Simulation summary

Within r2SCAN+rVV10, hexagonal boron nitride (BN) (P6_3/mmc, no. 194) (layered hexagonal, shear on the (0001) plane toward [1-100], all other stress components held at zero) is found to have a shortest B-N distance (among the unstrained crystal's neighbours, at the highest stress) of 1.44 Å and a longest B-N distance (among the unstrained crystal's neighbours, at the highest stress) of 1.44 Å.